Calculated properties

compound & symmetry & theory & remark & result \\
\hline
Fm-3m Pt(111) on Fm-3m LuN(100) & - & r2SCAN+rVV10 & this method failed a lab check: work of separation & interfacial work of separation 2.53 J m⁻² \\
NiDyGe$_{2}$ & Immm & r2SCAN & - & modulus of rigidity (G) 66 GPa; modulus of elasticity 165 GPa \\